Computed values

α-cristobalite SiO2(101) slab terminated by single silanols at a coverage of 4.9 nm⁻², reaction O-[C3H9Si]* + Ru(EtCp)2 → O-Ru(EtCp)* + [C3H9Si]EtCp (Ru(EtCp)2 = bis(ethylcyclopentadienyl)ruthenium) at a full inhibitor layer of (dimethylamino)trimethylsilane (bound by SiMe3(NMe2) + H* → SiC3H9* + C2H7N; 2.5 per nm²), less one molecule per cell,, slab cell with a surface area of 1.63 nm² | r2SCAN+rVV10 (remark: not checked against measurements; the separated products may be too high) | overall reaction energy, separated reactants to separated products: 3.43 eV
the reaction Al(N(CH3)2)(hfac)* → Al(N(CH3)2)* + hfac* on Al-terminated θ-CuAl2(001), hfac: hexafluoroacetylacetonate | RPBE//rev-vdW-DF2 (remark: this method puts whole depositions too far uphill; the surface itself rearranges) | surface reaction energy ΔE, each adsorbate in its own cell: 0.51 eV
RuO2* → RuO* + O* on Ru(0001) with 3.9 × 10¹⁴ O atoms/cm² present beforehand, lateral cell area: 1.02 nm² | r2SCAN+rVV10//rev-vdW-DF2 (remark: this method puts whole depositions too far uphill; the layer rearranges into a higher form than its reference, and a lower one may exist) | surface reaction energy ΔE, each adsorbate in its own cell: 0.21 eV
decomposition of adsorbed CH2OH to adsorbed CH2 and adsorbed OH on Al/Ni-terminated NiAl(110) | optB88-vdW//rev-vdW-DF2 (remark: not checked against measurements) | surface reaction energy ΔE, each adsorbate in its own cell: -0.57 eV
reaction MoCp(CO)2* → MoCp(CO)* + CO* on Mo(110) | rev-vdW-DF2 (remark: this method puts whole depositions too far uphill; close to its periodic image, so may depend on the cell's size) | surface reaction energy ΔE, each adsorbate in its own cell: 0.77 eV
CCHOH(a) → CCHO(a) + H(a) on the Ir(111) facet | RPBE//rev-vdW-DF2 (remark: not checked against measurements) | surface reaction energy ΔE, each adsorbate in its own cell: 0.13 eV
SiH2Cl(a) → SiH2(a) + Cl(a) on the W(110) facet | RPBE//rev-vdW-DF2 (remark: not checked against measurements) | surface reaction energy ΔE, each adsorbate in its own cell: -0.55 eV
the reaction SiO* → O* + Si* on Mo/Si-terminated tetragonal MoSi2(110) | optB88-vdW//rev-vdW-DF2 (remark: not checked against measurements) | surface reaction energy ΔE, each adsorbate in its own cell: -0.44 eV
the reaction H2O* + O* → 2 OH* on Al/Rh-terminated RhAl(110) | RPBE//rev-vdW-DF2 (remark: not checked against measurements) | surface reaction energy ΔE, each adsorbate in its own cell: -0.06 eV
surface reaction SiHF_ads → SiF_ads + H_ads on C54-type TiSi2(131) terminated by both Si and Ti atoms (axis convention a < b < c) | RPBE//rev-vdW-DF2 (remark: not checked against measurements) | surface reaction energy ΔE, each adsorbate in its own cell: 0.18 eV
bond scission of adsorbed CH3N(CH)CH3 that gives N(CH3)2* and CH* on the Al-terminated (110) surface of Al3Ti | optB88-vdW//rev-vdW-DF2 (remark: not checked against measurements) | surface reaction energy ΔE, each adsorbate in its own cell: -0.89 eV
Si(100)-(2×1) surface with every surface dimer terminated by one Cl per atom, etch step Cl(g) → Cl (on the site's own Si), with the surface's Ge-Si (the named bond) parted (the first reaction of Cl• near the Si-Ge back bond of (*Ge)(*Si)SiCl2; once the site has reacted with 1 Cl2; Ge in place of one of the site's Si neighbours), A = 1.18 nm² per surface cell | RPBE//r2SCAN+rVV10 (remark: not checked against measurements; includes the strain of a crowded layer; the path was followed in a higher electronic state; without the halogen atom's spin-orbit coupling) | reaction energy with the separated reactants as the zero of energy: -1.88 eV
elementary step SiH4(ads) + F(ads) → SiH3(ads) + HF(ads) on the Si-terminated (110) surface of Mo3Si | RPBE//rev-vdW-DF2 (remark: not checked against measurements) | surface reaction energy ΔE, each adsorbate in its own cell: 1.16 eV
Al(N(CH3)2)(Me-amd)* → Al(N(CH3)2)* + Me-amd* on the Al/Co-terminated CoAl(110) surface, Me-amd: N,N'-dimethylacetamidinate | r2SCAN+rVV10//rev-vdW-DF2 (remark: this method puts whole depositions too far uphill; the slab's lower magnetic state isn't used) | surface reaction energy ΔE, each adsorbate in its own cell: 0.00 eV
dissociation of adsorbed CH into C and H adatoms on the Si-terminated CoSi2(111) surface | optB88-vdW//rev-vdW-DF2 (remark: not checked against measurements; the surface itself rearranges) | surface reaction energy ΔE, each adsorbate in its own cell: 0.56 eV
the reaction CH2CCCHCHCH* → CH2CCCHCHC* + H* on Al/Ir-terminated IrAl(110) | r2SCAN+rVV10//rev-vdW-DF2 (remark: not checked against measurements) | surface reaction energy ΔE, each adsorbate in its own cell: 0.13 eV
Rh(111) at a terrace loading of 1.0 Br/nm², etch step *Rh + *Br → RhBr(g) (the Rh is an adatom, and takes Br from the terrace), A = 0.99 nm² per surface cell | RPBE//r2SCAN+rVV10 (remark: not checked against measurements; its electronic state is in doubt; r2SCAN+rVV10's magnetism here may be an artefact; the open-shell product is less sure) | ΔE_rxn including desorption of the products: 3.07 eV | ΔE_des of the gaseous product: 3.17 eV
amorphous Si3N4 with surface densities of 4.3 NH2 and 4.3 NH per nm², reaction N-H* + SiMe3(NHSiMe3) → N-SiMe3* + SiMe3(NH2) (SiMe3(NHSiMe3) = hexamethyldisilazane), slab cell with a surface area of 1.16 nm² | ωB97M-V//r2SCAN+rVV10 with a CCSD(T) cluster correction (remark: not checked against measurements; its edge-sharing tetrahedra may be unusually reactive; one patch of a glass that a learned potential made; the slab has a lower form) | reaction energy to the adsorbed products, relative to the separated reactants: -1.09 eV | overall reaction energy, separated reactants to separated products: -0.24 eV | energy required to desorb the gaseous product: 0.85 eV
cleavage of adsorbed cyclo[CH(SiCl3)CHCHCHCH] into adsorbed cyclopentadienyl and adsorbed SiCl3 on the mixed Ni/Si-terminated NiSi(111) surface | optB88-vdW//rev-vdW-DF2 (remark: not checked against measurements) | surface reaction energy ΔE, each adsorbate in its own cell: -0.78 eV
amorphous SiO2 with one OH group per six Si atoms (Si36O75H6 model), reaction Si-OH + H2 → Si-H + H2O of one molecule with one Si-OH bond, one site selected for low TS energy, d(Si–O) = 1.62 Å, ∠Si–O–H = 118°, attacked Si with 4 O neighbors, leaving O with 1 H and 1 Si | rev-vdW-DF2 on r2SCAN+rVV10 geometries (remark: the same calculation in r2SCAN+rVV10 missed its lab check on reaction energies; the glass is a bond-switching model) | E_products − E_reactants (free molecule and empty glass as reactants, byproduct removed to the gas phase): 1.09 eV
hydroxylated monoclinic HfO2(-111) surface with 2.3 terminal and 2.3 bridging OH groups per nm², reaction OH* + aniline → NHPh* + H2O, slab cell with a surface area of 1.31 nm² | r2SCAN+rVV10 (remark: not checked against measurements) | reaction energy to the adsorbed products, relative to the separated reactants: -1.00 eV | overall reaction energy, separated reactants to separated products: 0.19 eV | energy required to desorb the gaseous product: 1.19 eV
fluorinated α-Al2O3(0001) with 15.3 F/nm², ligand transfer F* + BCl3 → Cl* + BFCl2, which hands Cl to a top Al atom (originally bonded to 3 O and 3 F), A = 1.37 nm² per surface cell | HSE06-D3(BJ)//r2SCAN+rVV10 (remark: not checked against measurements; a surface atom is also pulled from its site) | reaction energy before product desorption, relative to the separated reactants: 1.72 eV
H-passivated 4H-SiC(0001) with one H atom per top-layer Si, reaction Si-H* + Ru(EtCp)2 → Si-Ru(EtCp)* + EtCpH (Ru(EtCp)2 = bis(ethylcyclopentadienyl)ruthenium), slab cell with a surface area of 0.98 nm² | HSE06-D3(BJ)//r2SCAN+rVV10 (remark: not checked against measurements; on the hexagonally stacked one of this polytype's two terraces) | overall reaction energy, separated reactants to separated products: 1.34 eV
formation of CH3C(CH)CH3* and H* from CH3C(CH2)CH3* on the Mo/N-terminated β-Mo2N(001) slab | optB88-vdW//rev-vdW-DF2 (remark: not checked against measurements) | surface reaction energy ΔE, each adsorbate in its own cell: 0.09 eV
reaction Si(CH3)2(OCH(CH2N(CH3)2)(CH3))* → Si(CH3)(OCH(CH2N(CH3)2)(CH3))* + CH3* on Cu(111) | rev-vdW-DF2 (remark: not checked against measurements) | surface reaction energy ΔE, each adsorbate in its own cell: 0.75 eV
hydroxylated hexagonal La2O3(0001) slab with a surface OH concentration of 10.0 nm⁻², reaction OH* + BuSH → SBu* + H2O (BuSH = butanethiol), slab cell with a surface area of 1.20 nm² | optB88-vdW//r2SCAN+rVV10 (remark: not checked against measurements; the slab has a lower form; the surface has many forms, and lower ones may exist) | reaction energy to the adsorbed products, relative to the separated reactants: -1.06 eV | overall reaction energy, separated reactants to separated products: -0.27 eV | energy required to desorb the gaseous product: 0.79 eV
CH2CCHCCH* → CHCCHCCH* + H* on the Al-terminated RuAl(100) surface | r2SCAN+rVV10//rev-vdW-DF2 (remark: not checked against measurements) | surface reaction energy ΔE, each adsorbate in its own cell: 0.30 eV
the reaction AlHCl2* → AlCl2* + H* on Al-terminated Al3Ta(110) | RPBE//rev-vdW-DF2 (remark: this method puts whole depositions too far uphill) | surface reaction energy ΔE, each adsorbate in its own cell: 0.65 eV
the reaction Al(CH3)2ClI* → Al(CH3)2Cl* + I* on Al-terminated γ-TiAl(110) | optB88-vdW//rev-vdW-DF2 (remark: this method puts whole depositions too far uphill) | surface reaction energy ΔE, each adsorbate in its own cell: -0.06 eV